With LDA+U, we obtain for orthorhombic Co₂PdSiO₄ [Fmm2] (-3% equibiaxial strain in (001)) a magnetization M of 0.75 Bohr magnetons per atom.
With BEEF-vdW, we obtain for orthorhombic TaNbRu₃ [Cmmm] (remark: doubtful: it includes the strain energy of another functional's geometry) a formation enthalpy of -0.20 eV per atom.